Simulation summary

Q: What does r²SCAN give for As4PaPuU2 in P2/m, monoclinic?
A: The formation energy is -1.3 eV/atom.

Task: estimate the r²SCAN result for AsNi9Ti2 in P4/mmm, tetragonal.
Answer: formation energy -0.3 eV/atom